Q: What does r²SCAN with semicore states give for an O atom (bonded to 4 In at 2.10 to 2.18 Å) in a-In-Zn-O (cation ratio In:Zn = 1:1) (pristine, quenched model 2) (remark: such values missed their lab check; a learned potential made the glass; the sign means little, as η is near 1)?
A: The nuclear quadrupole coupling constant C_Q of ¹⁷O is 1.47 MHz.

Q: What does r²SCAN with semicore states give for an O atom (bonded to 1 In and 2 Ga at 1.86 to 2.19 Å) in amorphous InGaZnO4 (cooled at 3 K/ps) (defect-free, quenched sample 2) (remark: such values missed their lab check; a learned potential made the glass)?
A: The nuclear quadrupole coupling constant C_Q of ¹⁷O is 5.79 MHz.

Task: estimate the r²SCAN result for an O atom (bonded to 2 In, 1 Ga and 1 Zn; 2.95 Å from the defect) at interstitial H (charge -1; as H on metal; nearest metals Zn at 1.7 Å, Ga at 1.9 Å, Zn at 2.6 Å, Ga at 2.9 Å and In at 3.0 Å) in amorphous In-Ga-Zn-O (In:Ga:Zn = 1:2:1) (remark: such values missed their lab check; a learned potential made the glass; usually not the lowest form at this charge; includes a lasting rearrangement of the glass).
Answer: nuclear quadrupole coupling constant C_Q of ¹⁷O 2.96 MHz and quadrupolar asymmetry 0.46

Task: estimate the HSE06 on r²SCAN geometries result for an O atom (bonded to 2 In and 2 Zn; 2.89 Å from the defect) at an O vacancy (charge 0; the missing O was bonded to 3 In and 1 Zn; nearest metals Zn at 1.7 Å, In at 2.1 Å, In at 2.1 Å, In at 2.6 Å and In at 3.5 Å) in amorphous In-Ga-Zn-O (In:Ga:Zn = 2:1:1) (remark: such values missed their lab check; a learned potential made the glass).
Answer: nuclear quadrupole coupling constant C_Q of ¹⁷O 1.71 MHz

Q: What does LAK on r²SCAN geometries give for an O atom (bonded to 4 In; 3.70 Å from the defect) at interstitial H (charge +1; as a hydroxyl; nearest metals Ga at 2.7 Å, In at 2.8 Å, In at 2.8 Å, In at 2.8 Å and Zn at 2.9 Å) in amorphous In-Ga-Zn-O (In:Ga:Zn = 3:1:2) (remark: such values missed their lab check; a learned potential made the glass; includes a lasting rearrangement of the glass)?
A: The nuclear quadrupole coupling constant C_Q of ¹⁷O is -3.11 MHz.

Q: What does r²SCAN give for an O atom (bonded to 2 In and 2 Zn; 3.26 Å from the defect) at an O vacancy holding one H (charge +1; as H on metal; the missing O was bonded to 1 In and 3 Zn; nearest metals Zn at 1.7 Å, Zn at 1.9 Å, In at 2.2 Å, Zn at 2.5 Å and Ga at 3.6 Å) in amorphous In-Ga-Zn oxide (In:Ga:Zn = 1:1:4) (remark: such values missed their lab check; a learned potential made the glass; the sign means little, as η is near 1)?
A: The nuclear quadrupole coupling constant C_Q of ¹⁷O is -1.82 MHz and the quadrupolar asymmetry is 0.97.

Task: estimate the r²SCAN result for an O atom (bonded to 3 Ga; 3.25 Å from the defect) at an O vacancy (charge 0; the missing O was bonded to 3 Ga; nearest metals Ga at 1.7 Å, Ga at 1.9 Å, Ga at 3.1 Å, Ga at 3.2 Å and Ga at 3.7 Å) in Ga₂O₃ with an amorphous structure (remark: such values missed their lab check; a learned potential made the glass; includes a lasting rearrangement of the glass).
Answer: nuclear quadrupole coupling constant C_Q of ¹⁷O 4.79 MHz and quadrupolar asymmetry 0.06

Q: What does HSE06 on r²SCAN geometries give for an O atom (bonded to 3 In and 1 Zn; 3.12 Å from the defect) (the lower in coupling of 2 such) at an O vacancy holding one H (charge +1; as H on metal; the missing O was bonded to 3 In and 1 Zn; nearest metals In at 2.0 Å, In at 2.4 Å, In at 2.5 Å, Zn at 2.9 Å and In at 3.4 Å) in amorphous In-Ga-Zn-O (In:Ga:Zn = 5:1:3) (remark: such values missed their lab check; a learned potential made the glass; the structure isn't a minimum in HSE06)?
A: The nuclear quadrupole coupling constant C_Q of ¹⁷O is -2.87 MHz.

Task: estimate the r²SCAN with semicore states result for an O atom (bonded to 3 In and 1 Ga at 1.99 to 2.58 Å) in amorphous In-Ga-Zn oxide (In:Ga:Zn = 2:2:1) (defect-free, quenched sample 5) (remark: such values missed their lab check; a learned potential made the glass).
Answer: nuclear quadrupole coupling constant C_Q of ¹⁷O 3.29 MHz

Task: estimate the r²SCAN result for an O atom (bonded to 2 Ga and 1 Zn; to 2 In, 1 Ga and 1 Zn without the defect; 2.32 Å from the defect) at interstitial H (charge -1; as H on metal; nearest metals In at 1.9 Å, In at 1.9 Å, Ga at 2.7 Å, Zn at 3.0 Å and Zn at 3.0 Å) in amorphous In-Ga-Zn-O (In:Ga:Zn = 3:1:1) (remark: such values missed their lab check; a learned potential made the glass; usually not the lowest form at this charge; includes a lasting rearrangement of the glass).
Answer: nuclear quadrupole coupling constant C_Q of ¹⁷O 5.01 MHz and quadrupolar asymmetry 0.34

Task: estimate the LAK on r²SCAN geometries result for an O atom (bonded to 2 In and 1 Ga; 3.42 Å from the defect) at interstitial H (charge -1; as a hydroxyl; nearest metals In at 2.6 Å, In at 2.7 Å, Ga at 2.8 Å, In at 2.8 Å and In at 3.0 Å) in amorphous In-Ga oxide (In:Ga = 1:1) (remark: such values missed their lab check; a learned potential made the glass; the structure isn't a minimum in HSE06; metals trap two of the electrons, and in HSE06 such forms are almost never as stable as charge +1; includes a lasting rearrangement of the glass).
Answer: nuclear quadrupole coupling constant C_Q of ¹⁷O 5.25 MHz

Task: estimate the r²SCAN result for an O atom (bonded to 1 In, 1 Ga and 1 Zn; 2.78 Å from the defect) at an O vacancy (charge +2; the missing O was bonded to 2 In and 2 Ga; nearest metals Ga at 2.3 Å, In at 2.3 Å, Ga at 2.6 Å, In at 2.6 Å and In at 3.4 Å) in amorphous In-Ga-Zn-O (In:Ga:Zn = 4:2:3) (remark: such values missed their lab check; a learned potential made the glass).
Answer: nuclear quadrupole coupling constant C_Q of ¹⁷O 2.64 MHz and quadrupolar asymmetry 0.51

Task: estimate the r²SCAN with semicore states result for an O atom (bonded to 1 In and 2 Ga at 1.86 to 2.08 Å) in a-In-Ga-O (cation ratio In:Ga = 1:5) (pristine, quenched model 1) (remark: such values missed their lab check; a learned potential made the glass).
Answer: nuclear quadrupole coupling constant C_Q of ¹⁷O 4.76 MHz